| Crystal | Symmetry | Functional | Result |
|---|---|---|---|
| CaZn₄Ga₃ | #123 | DFT-r2SCAN | abs. cross section per particle volume (small sphere in water, 400–700 nm) 14 μm²/μm³; abs. cross section per particle volume (small sphere in water, 700–1350 nm) 5.5 μm²/μm³ |
| RbMgTiF6 | Imma | r2SCAN+U | minimum Mg–F interatomic distance 1.93 Å; minimum Ti–F interatomic distance 1.95 Å; minimum Rb–F interatomic distance 2.93 Å |